First-principles data

compound  symmetry  case  theory  remark  result
anatase (TiO₂)  -  Sc_Ti  HSE06  -  distance from the Sc atom to its nearest neighbour, O (charge +1) 2.01 Å; displacement of the Sc atom from the lattice site (charge +1) 0.10 Å
zinc-blende GaSb  F4̄3m  Cuᵢ, charge +1, no free-carrier scattering, 1e20 defects/cm³  PBEsol (partly with r2SCAN force constants) + T-matrix and Boltzmann transport  the same calculation in r2SCAN missed its lab check on dopants that give free carriers; the defect's scattering is probably a little low; the host's gap nearly or wholly closes in this functional  mean phonon-defect scattering rate (0.5 THz) 0.041 ns⁻¹; mean phonon-defect scattering rate (1 THz) 2.1 ns⁻¹; mean phonon-defect scattering rate (1.5 THz) 34 ns⁻¹; mean phonon-defect scattering rate (2 THz) 43 ns⁻¹; mean phonon-defect scattering rate (3 THz) 83 ns⁻¹
Si(111), with one OH on each top Si atom  -  ordered monolayer of the aminosilane C8H21NSi (O-H* + R-SiMe2(NMe2) → O-SiMe2R* + HNMe2, R = butyl)  rev-vdW-DF2  this kind of calculation missed its lab check  packing density with the lowest energy per molecule (out of 2.23, 2.61 and 3.13) 2.23 molecules/nm²
reaction Ru(CH2CHCHCH2)(PhEt)* → Ru(CH2CHCHCH)(PhEt)* + H* on Ru(10-15) precovered with 5.9 NH per nm²  -  1.69 nm² cell, PhEt: ethylbenzene  optB88-vdW//rev-vdW-DF2  the same calculation in rev-vdW-DF2 missed its lab check on clean surfaces' barriers; the layer rearranges into a higher form than its reference, and a lower one may exist; the search may have missed a lower arrangement of the layer  activation barrier from the adsorbed reactant 0.85 eV; energy of the transition state relative to the gas-phase reactant -2.11 eV
amorphous In-Zn mixed oxide with a molar In-to-Zn ratio of 5:1  -  In atom (bonded to 5 O; 2.97 Å from the defect) at interstitial H (charge -1; as H on metal; nearest metals In at 1.8 Å, In at 2.2 Å, In at 2.8 Å, In at 3.0 Å and In at 3.3 Å)  LAK on r2SCAN geometries  such values missed their lab check, which had only other elements; a learned potential made the glass; the structure isn't a minimum in HSE06; usually not the lowest form at this charge  quadrupole coupling C_Q of ¹¹⁵In 154 MHz
gas-phase reaction [GaH2(NMe2)]2 → 2 GaH2(NMe2)  -  -  a collision-limit estimate on ωB97M-V//PBE0-D3(BJ)  not checked against measurements  log10 of an upper bound on the high-pressure rate constant in s⁻¹ (200 °C) -1.0; log10 of an upper bound on the high-pressure rate constant in s⁻¹ (300 °C) 2.6
reaction between surface-bound Si₃H₈ and one iodine adatom that leaves SiH₃SiH₂SiH₂ and HI adsorbed on the Si-terminated (101̄1) face of hexagonal MoSi₂  -  -  rev-vdW-DF2  this method missed its lab check; the surface itself rearranges; the barrier may be too low, as DFT didn't follow the whole path  activation barrier from the separately adsorbed reactants 1.24 eV
a-InGaZnO₄ with 6.9 surface OH sites per nm²  -  loss peak (mostly the O-H stretch of OH bonded to Ga) in the infrared difference spectrum (after less before, reacting groups only, field normal to the surface, 20 cm-1 line width) of the step O-Si(SiCl3)Cl2* + H2O → O-Si(SiCl3)Cl(OH)* + HCl (earlier: Si2Cl6 binds at O-H and loses Cl as HCl; SiCl3 = trichlorosilyl), 1.2 nm² cell  r2SCAN+rVV10  not checked against measurements; one small patch, and a learned potential made the glass; the product may have lower forms  infrared intensity lost (per cell, as that of one line of the same height) 1.8 km/mol